DFT results

Formula & Space group & System & Theory & Remark & Result \\
\hline
Ti$_{2}$TaVSi$_{4}$ & Pmm2 & - & r2SCAN & - & average DOS within approximately ±0.4 eV of the Fermi level 0.504 states/eV per atom \\
Au2CuSn3 & P-3m1 & Sb substituting for Sn (site 1 of 3), 5.56% Sb & optB88-vdW & - & average DOS within approximately ±0.4 eV of the Fermi level 0.376 states/eV per atom \\
Ti$_{3}$AlC & Pm$\bar{3}$m & - & PBEsol & - & average DOS within approximately ±0.4 eV of the Fermi level 0.668 states/eV per atom \\
CoNiIn$_{2}$ & P4/mmm & - & r2SCAN & - & average DOS within approximately ±0.4 eV of the Fermi level 0.435 states/eV per atom; electron spin polarization in an energy window around E$_{F}$ -17.38 %; largest on-site spin moment 1.166 μB \\
Nb$_{3}$Al$_{8}$ & C2/m & Zn$_{Al}$ center (site 2 of 4), 1 of 24 replaced & r2SCAN & - & average DOS within approximately ±0.4 eV of the Fermi level 0.361 states/eV per atom \\
HfMoCO & P3m1 & - & AM05 & - & average DOS within approximately ±0.4 eV of the Fermi level 0.412 states/eV per atom \\
InAlNSb & P3m1 & - & PBE & - & average DOS within approximately ±0.4 eV of the Fermi level 0.224 states/eV per atom \\
MoAl$_{5}$ & P6$_{3}$22 & Cd$_{Al}$ center (site 2 of 3), 1 of 30 replaced & PBEsol & - & average DOS within approximately ±0.4 eV of the Fermi level 0.250 states/eV per atom \\
Zr$_{4}$CrN$_{5}$ & Immm & neutral v$_{Zr}$ center (site 2 of 2), 30 atoms/cell & r2SCAN & - & average DOS within approximately ±0.4 eV of the Fermi level 0.269 states/eV per atom; electron spin polarization in an energy window around E$_{F}$ 5.40 %; net magnetic moment of the simulation cell (spin only) 8.276 μB; largest on-site spin moment 2.484 μB \\
ZrSn3AsTe7 & Cm & close pair & PBEsol & doubtful: the cells may differ in a second way, such as a distortion that only some of them made, so their differences needn't come from the stated change & average DOS within approximately ±0.4 eV of the Fermi level 0.256 states/eV per atom; pair binding energy (negative = bound) -1.363 eV \\
cubic Laves phase SrPd$_{2}$ & Fd$\bar{3}$m & neutral N$_{i}$ center, 24 atoms/cell & LDA & - & average DOS within approximately ±0.4 eV of the Fermi level 0.457 states/eV per atom \\
Ti$_{5}$C$_{2}$N$_{3}$ & C2/m & P$_{C}$ center, 1 of 6 replaced & r2SCAN & - & average DOS within approximately ±0.4 eV of the Fermi level 0.342 states/eV per atom \\
ordered W$_{0.4}$Mo$_{0.6}$N & P$\bar{6}$m2 & neutral v$_{N}$ center (next to 6 Mo), 40 atoms/cell & PBEsol & - & average DOS within approximately ±0.4 eV of the Fermi level 0.492 states/eV per atom \\
Mg$_{5}$Cd & C2/m & - & LAK & - & average DOS within approximately ±0.4 eV of the Fermi level 0.331 states/eV per atom \\
Fe5CoPt2Ni2 & Pmm2 & - & PBE & - & average DOS within approximately ±0.4 eV of the Fermi level 0.863 states/eV per atom; electron spin polarization in an energy window around E$_{F}$ -43.81 %; largest on-site spin moment 2.834 μB \\
HfNbN2 & P3m1 & neutral Nb vacancy, 36-atom cell & PBE & - & average DOS within approximately ±0.4 eV of the Fermi level 0.353 states/eV per atom \\